Calculated properties

We ran HSE06 with spin–orbit coupling on electrons in As2 Ba1 Mg1 Sr1 [Cmc21, No. 36] and found that its Seebeck coefficient at 600 K (doping 1e+18 per cm³) is -483 μV/K, its Seebeck coefficient at 600 K (doping 1e+19 per cm³) is -288 μV/K and its Seebeck coefficient at 600 K (doping 1e+20 per cm³) is -120 μV/K.
When electrons in TaO(PO4) [P4/n] is calculated with HSE06 with spin–orbit coupling, the Seebeck coefficient at 600 K (doping 1e+18 per cm³) is -760 μV/K, the Seebeck coefficient at 600 K (doping 1e+19 per cm³) is -562 μV/K, the Seebeck coefficient at 600 K (doping 1e+20 per cm³) is -367 μV/K and the Seebeck coefficient at 600 K (doping 1e+21 per cm³) is -186 μV/K.
We ran r2SCAN meta-GGA on gamma-copper monobromide and found that its largest longitudinal e is 0.32 C/m², its largest longitudinal d is 9.4 pC/N, its largest shear d is 16.4 pC/N, its size of hydrostatic d is 0.0 pC/N, its largest longitudinal g is 137 mV m/N and its largest thickness coupling k2 is 2.1 %.
We ran r²SCAN with spin–orbit coupling on electrons in ordered Hg0.5Zn0.5S [P-4m2, No. 115] and found that its highest power factor over relaxation time (300 K) is 1.3 ×10¹⁰ W/(m K² s), its highest power factor over relaxation time (600 K) is 3.6 ×10¹⁰ W/(m K² s) and its highest power factor over relaxation time (900 K) is 6.6 ×10¹⁰ W/(m K² s).